1. LaSc$_4$Zn$_5$ (P4/mmm, tetragonal): DFT (r2SCAN) enthalpy of formation -0.37 eV per atom
2. Nb2V3Ni (R-3m): DFT (r2SCAN) enthalpy of formation -0.10 eV per atom
3. Sc4AgZn2Ga (R-3m): DFT (r2SCAN) enthalpy of formation -0.44 eV per atom
4. Ag$_5$Br$_8$ (C2/m, monoclinic): r2SCAN+rVV10 enthalpy of formation -0.34 eV per atom
5. BaRuIrB2 (I-4m2): DFT (r2SCAN) enthalpy of formation -0.51 eV per atom
6. Ni$_2$P$_2$Sr (P4/nmm, tetragonal): DFT (r2SCAN) enthalpy of formation -0.81 eV per atom
7. Ti2Nb10InSn3 (Pmmm): DFT (r2SCAN) enthalpy of formation -0.20 eV per atom
8. Ge$_3$Ir$_4$La$_2$Nb (P-4m2, tetragonal): DFT (r2SCAN) enthalpy of formation -0.84 eV per atom
9. Fe$_8$NbW$_3$ (P3m1, trigonal): DFT (r2SCAN) enthalpy of formation 0.09 eV per atom
10. AgCa$_2$Ge$_2$ (P4/mbm, tetragonal): DFT (r2SCAN) enthalpy of formation -0.53 eV per atom
11. Ca2Pt3 (Cmce): DFT (r2SCAN) enthalpy of formation -1.00 eV per atom
12. ordered Mg$_{1.5}$Zn$_{0.5}$Pt (Pnma, orthorhombic): DFT (r2SCAN) enthalpy of formation -0.69 eV per atom
13. K2OsO2Cl4 (I4/mmm): DFT (r2SCAN) enthalpy of formation -1.48 eV per atom
14. Np$_2$PaRb$_3$S$_6$ (C2/m, monoclinic): r2SCAN+rVV10 enthalpy of formation -1.85 eV per atom
15. Co$_3$FeSi$_4$ (R3, rhombohedral): DFT (r2SCAN) enthalpy of formation -0.43 eV per atom
16. C$_5$H$_8$N$_4$O$_2$ (Pca2$_1$, orthorhombic): r2SCAN+rVV10 enthalpy of formation -0.23 eV per atom